First-principles data

| Crystal | Space group | Method | Calculated energy gap [eV] |
|---|---|---|---|
| PtCuAl3 | I4mm | DFT-PBE | 0.00 |